crystal & symmetry & system & functional & result \\
\hline
Cd2TaAlB8 & P6/mmm & on the lattice of Mg2TaAlB8 & MS0 & density of states within about 0.4 eV of the Fermi level 0.155 states/eV per atom \\
Co2Fe8SiSn & I4/mmm & - & r2SCAN+rVV10 & density of states within about 0.4 eV of the Fermi level 0.601 states/eV per atom; spin polarisation near the Fermi level -46.14 %; largest spin moment on one atom 2.979 μB \\